Calculated properties

Formula & Space group & System & Functional & Remark & Diffusion barrier of oxygen vacancies along the easiest route [eV] \\
\hline
orthorhombic Ba$_2$MnTiO$_5$ & Ima2 & ion: O, by: vacancy, directions: 1 & r2SCAN+U (on a learned potential's structures, which DFT didn't relax again where its forces were small, with any size correction from that potential's own relaxations) & here with no correction for the supercell's size & 1.06 \\
orthorhombic Sr$_3$Fe$_2$O$_5$ & Immm & - & r2SCAN (on a learned potential's structures, which DFT didn't relax again where its forces were small, with any size correction from that potential's own relaxations) & - & 0.59 \\
CoAs2O6 & P-31m & - & r2SCAN (on a learned potential's structures, which DFT didn't relax again where its forces were small, with any size correction from that potential's own relaxations) & - & 1.30 \\
Ba2CeMnO5 & Cmc21 & - & r2SCAN+U (on a learned potential's structures, which DFT didn't relax again where its forces were small, with any size correction from that potential's own relaxations) & here with no correction for the supercell's size & 1.12 \\